Simulation summary

We ran r²SCAN on tetragonal KLiCe₂O₅ in I4/mcm and found that its magnetic moment is 0.00 Bohr magnetons per atom.

We ran r²SCAN+rVV10 on tetragonal NaBa₂La₂Zn₁₂ in I4/mmm and found that its B0 is 29 GPa.

We ran r²SCAN on Tl2TaF7 in P21/c and found that its magnetic moment is 0.00 Bohr magnetons per atom.

We ran r²SCAN on L21 Ru₂HfSn and found that its magnetic moment is 0.00 Bohr magnetons per atom.

We ran r²SCAN+rVV10 on Na2PaI6 in Pnnm and found that its heat of formation is -1.28 eV atom⁻¹.

We ran r²SCAN+U on monoclinic CaV₇O₈ in C2/m and found that its heat of formation is -2.26 eV atom⁻¹.

When orthorhombic PbZrO₃ in Amm2 is calculated with HSE06, the calculated lowest direct bandgap is 3.98 eV.

We ran HSEsol on monoclinic Ba₁₆Al₈SnSb₇S₃₉Cl in Cm and found that its volume is 26.3 A^3/atom.